Computed values

compound; space group; theory; magnetic moment [μB/atom]
monoclinic ScOF; -; r²SCAN; 0.00
NiAs-type PtSb; P63/mmc; PBE; 0.00